compound  symmetry  method  remark  formation energy per atom [eV per atom]  experiment
HfTi3C3Si  R3m  hybrid DFT (HSE06)  -  -0.92  -
zinc metasilicate (ZnSiO$_3$)  Amm2  SOGGA  -  -2.19  ZnSiO3 (phase not stated): formation enthalpy -1260 kJ/mol, or -2.612 eV/atom (298 K)
LaNiGa3  I4mm  DFT (PBEsol)  -  -0.66  -
Al4SiO4  Cmc21  DFT-LDA  doubtful: it includes the strain energy of another functional's geometry  -2.33  -
Cu$_2$Fe$_5$Ni  R-3m  DFT (PBEsol)  -  0.19  -
As$_2$CoU  P4/nmm  hybrid DFT (HSE06)  doubtful: it includes the strain energy of another functional's geometry  -0.80  -
Na$_2$SbScTe$_4$  P2/m  DFT-LDA  doubtful: it includes the strain energy of another functional's geometry  -0.81  -
AlHgZr$_2$  P4/mmm  DFT-LDA  -  -0.44  -